Simulation summary

Q: What does r²SCAN+rVV10 give for a free-standing (001) film of 6 cation layers cut from monoclinic (P21/c) Hf0.5Zr0.5O2 (Hf and Zr in alternate planes, 2×1 cell, bare, doped with 2 Y for Hf and 1 O vacancy per 53 Å² cell, dopants in the second cation layer at the face with the lower vacuum level before doping) (remark: not checked against measurements)?
A: The solution energy E_sol with respect to C-type Y2O3 and monoclinic HfO2 is 0.499 eV per Y and the doping-induced change in the vacuum-level step (face with the higher undoped vacuum level minus face with the lower) is -0.60 eV.

Task: estimate the r²SCAN+rVV10 result for a free-standing slab model of the anatase (I41/amd) TiO2 (101) surface containing 6 cation layers (2×1 cell, bare, 2 Y on Ti sites and 1 O vacancy per 39 Å² cell, dopants in the outermost cation layer) (remark: not checked against measurements).
Answer: solution energy (taking up bixbyite Y2O3 and giving off rutile TiO2) 0.642 eV per Y and doping-induced change in the vacuum level difference (dopant-side surface minus opposite surface) -1.25 eV

Q: What does r²SCAN on r²SCAN+rVV10 geometries give for a Pca2_1 ZrO2 (111) slab in vacuum (6 cation layers) (polar axis c, 1 OH⁻ on the positive face and 1 H⁺ on the negative face, with 2 Y for Zr and 1 O vacancy per 46 Å² cell, dopants in the outermost cation layer at the negative face) (remark: not checked against measurements; includes a lasting rearrangement of the host)?
A: The solution energy E_sol with respect to C-type Y2O3 and monoclinic ZrO2 is -0.395 eV per Y.